DFT-r2SCAN predicts that a freestanding [110]-oriented nanowire, 2.05 nm in diameter, of Au (gold) [Fm-3m, #225] (55 atoms/cell) has an average bond length change upon relaxation from the ideal cut of -0.5 % and a maximum internuclear distance across the wire of 19.8 Å. DFT-HSE06 predicts that the complex formed by a Zn substitutional on Ga and a Cd substitutional on Ga in zinc blende gallium(III) phosphide [F-43m, #216] (charge -1, spin 1/2, about Cs symmetry, nucleus: Zn with 4 P at 2.34 to 2.39 Å, part of the defect, 2.36 Å from the atom with the most spin) (remark: the isotropic part lacks core polarization) has a smallest-magnitude principal value of the ⁶⁷Zn hyperfine tensor of -10.5 MHz, a ⁶⁷Zn HFC tensor eigenvalue of intermediate magnitude of -18.0 MHz and a ⁶⁷Zn principal hyperfine coupling constant (largest in magnitude) of -21.2 MHz.